Computed values

Sc2GaAl2N5 (R-3m) by MS1 (remark: doubtful: it includes the strain energy of another functional's geometry) → ΔH_f -1.25 eV atom⁻¹
In8Te2Se3S3, N atom occupying a Se lattice site (N_Se) (site 3 of 3) in a sheet, 1 in 6 by r2SCAN+rVV10 (remark: doubtful) → conduction band minimum below the vacuum level 5.06 eV
NiAs-type SnCu by DFT (PBEsol) → average DOS within approximately ±0.4 eV of the Fermi level 0.340 states/eV per atom
RbTlO(110) surface (C2/m), 10.6 Å film by HLE16 → conduction band minimum below the vacuum level 1.07 eV